r²SCAN predicts that an O atom (bonded to 1 Ga and 2 Zn; 2.84 Å from the defect) at an O vacancy holding one H (charge -1; as H on metal; the missing O was bonded to 2 Ga and 1 Zn; nearest metals Ga at 2.0 Å, Ga at 2.2 Å, In at 2.6 Å, Zn at 2.6 Å and Ga at 3.3 Å) in InGaZnO<sub>4</sub> (amorphous, low density, 5.24 g/cm³) (remark: such values missed their lab check; a learned potential made the glass; it may ionize in a larger cell; metals trap two of the electrons, and in HSE06 such forms are almost never as stable as charge +1) has a quadrupole coupling C_Q of ¹⁷O of 4.91 MHz and a field-gradient asymmetry η of 0.45.